Simulation summary

crystal, symmetry, method, result, experiment
beta-zinc pyrovanadate, C2/m, HSE06, electronic dielectric constant 4.35; index of refraction 2.09; birefringence 0.065; below-gap reflectance 0.124; clamped-ion polarisability 16.8 Å³ per formula unit, -
tetragonal vanadyl molybdate, P4/n, HSE06, electronic dielectric constant 4.28; index of refraction 2.07; birefringence 0.122; below-gap reflectance 0.121; clamped-ion polarisability 11.0 Å³ per formula unit, -
Sr2AlGeAs, P21/m, r2SCAN and r2SCAN+rVV10, electronic dielectric constant 12.2; ionic dielectric constant ε_ion 7.89; index of refraction 3.50; birefringence 0.827; below-gap reflectance 0.309; clamped-ion polarisability 27.6 Å³ per formula unit, -
AuInS, P21/c, HSE06, electronic dielectric constant 11.5; index of refraction 3.40; birefringence 1.100; below-gap reflectance 0.297; clamped-ion polarisability 12.9 Å³ per formula unit, -
rhombohedral diarsenic triselenide, R-3m, r2SCAN and r2SCAN+rVV10, electronic dielectric constant 27.8; index of refraction 5.27; birefringence 1.914; below-gap reflectance 0.464; clamped-ion polarisability 24.8 Å³ per formula unit; maximum polar-mode LO frequency ω_LO 237 cm^-1, "As2Se3 (amorphous): refractive index 2.796 (at 4000 nm); As2Se3 (phase not stated): electronic permittivity 8.8 (along c, 300 K)"
CsTaB2O6, Pmn21, HSE06, electronic dielectric constant 3.07; index of refraction 1.75; birefringence 0.018; below-gap reflectance 0.075; clamped-ion polarisability 14.2 Å³ per formula unit, -
CoSb2-type iridium dinitride, -, HSE06, electronic dielectric constant 13.5; index of refraction 3.68; birefringence 0.534; below-gap reflectance 0.328; clamped-ion polarisability 5.29 Å³ per formula unit, -
trigonal BaZnSnF6, P3, r2SCAN, electronic dielectric constant 2.81; ionic dielectric constant ε_ion 31.6; index of refraction 1.68; birefringence 0.077; below-gap reflectance 0.064; clamped-ion polarisability 12.1 Å³ per formula unit, -
triclinic nickel(II) metavanadate, -, HSE06, electronic dielectric constant 5.03; index of refraction 2.24; birefringence 0.176; below-gap reflectance 0.147; clamped-ion polarisability 13.4 Å³ per formula unit, -
orthorhombic SrTeS3, Pna21, HSE06, electronic dielectric constant 6.17; index of refraction 2.48; birefringence 0.031; below-gap reflectance 0.181; clamped-ion polarisability 20.2 Å³ per formula unit, -
orthorhombic AgNiF3, Cmcm, r2SCAN+U and HSE06, electronic dielectric constant 2.82; ionic dielectric constant ε_ion 4.40; index of refraction 1.68; birefringence 0.040; below-gap reflectance 0.064; clamped-ion polarisability 5.43 Å³ per formula unit, -
trigonal LuCuS2, P3m1, HSE06, electronic dielectric constant 6.70; index of refraction 2.59; birefringence 0.052; below-gap reflectance 0.196; clamped-ion polarisability 12.1 Å³ per formula unit, -
orthorhombic BaDyFe2O5, Pmma, r2SCAN+U and HSE06, electronic dielectric constant 4.76; ionic dielectric constant ε_ion 21.2; index of refraction 2.18; birefringence 0.108; below-gap reflectance 0.138; clamped-ion polarisability 15.5 Å³ per formula unit, -
orthorhombic Te2SeO7, Pmn21, HSE06, electronic dielectric constant 3.82; index of refraction 1.95; birefringence 0.025; below-gap reflectance 0.104; clamped-ion polarisability 17.4 Å³ per formula unit, -
rhombohedral Sr3Ta2O8, R-3m, HSE06, electronic dielectric constant 3.22; index of refraction 1.80; birefringence 0.034; below-gap reflectance 0.081; clamped-ion polarisability 20.8 Å³ per formula unit, -
monoclinic SrCa3Ti4O12, Pm, r2SCAN, electronic dielectric constant 5.58; index of refraction 2.36; birefringence 0.018; below-gap reflectance 0.164; clamped-ion polarisability 32.8 Å³ per formula unit; maximum polar-mode LO frequency ω_LO 820 cm^-1, -
orthorhombic Ca3CrN3, Cmcm, r2SCAN and HSE06, electronic dielectric constant 6.52; ionic dielectric constant ε_ion 12.6; index of refraction 2.55; birefringence 0.320; below-gap reflectance 0.191; clamped-ion polarisability 16.7 Å³ per formula unit, -
triclinic LaNbO3(TeO3), P-1, r2SCAN, electronic dielectric constant 4.46; ionic dielectric constant ε_ion 13.2; index of refraction 2.11; birefringence 0.146; below-gap reflectance 0.128; clamped-ion polarisability 16.8 Å³ per formula unit, -
hexagonal Zn4In2O7, P63/mmc, HSE06, electronic dielectric constant 3.88; index of refraction 1.97; birefringence 0.022; below-gap reflectance 0.107; clamped-ion polarisability 19.2 Å³ per formula unit, -
orthorhombic Sr4CrTaO8, Cmmm, r2SCAN+U and HSE06, electronic dielectric constant 3.95; ionic dielectric constant ε_ion 14.1; index of refraction 1.99; birefringence 0.013; below-gap reflectance 0.109; clamped-ion polarisability 23.0 Å³ per formula unit, -
monoclinic BaGa2Si2O8, C2/c, HSE06, electronic dielectric constant 2.62; index of refraction 1.62; birefringence 0.016; below-gap reflectance 0.056; clamped-ion polarisability 16.1 Å³ per formula unit, -
orthorhombic Na2NiGaF7, Imma, HSE06, electronic dielectric constant 2.02; index of refraction 1.42; birefringence 0.015; below-gap reflectance 0.030; clamped-ion polarisability 8.17 Å³ per formula unit, -
monoclinic scandium oxide fluoride, P21/c, r2SCAN, electronic dielectric constant 3.31; ionic dielectric constant ε_ion 9.20; index of refraction 1.82; birefringence 0.129; below-gap reflectance 0.084; clamped-ion polarisability 3.83 Å³ per formula unit, -
Ba3In2O5Se, P4/mmm, HSE06, electronic dielectric constant 4.54; index of refraction 2.13; birefringence 0.011; below-gap reflectance 0.130; clamped-ion polarisability 27.0 Å³ per formula unit, -